DFT results

| Crystal | Space group | System | Theory | Remark | E_f(q = +4, EF = E_VBM) [eV] |
|---|---|---|---|---|---|
| YAl₃N₄ | Cm, No. 8 | potassium atom occupying an yttrium lattice site (K_Y), atomically ordered alloy, growth limit most favourable to defect formation, potassium and yttrium chemical potentials of 0 and -2.89 eV, respectively, measured from the elements | r²SCAN with HSE06 band edges | the host itself is unstable; the chemical potentials are unsure; an unsure finite-size correction; not checked against measurements | 1.62 |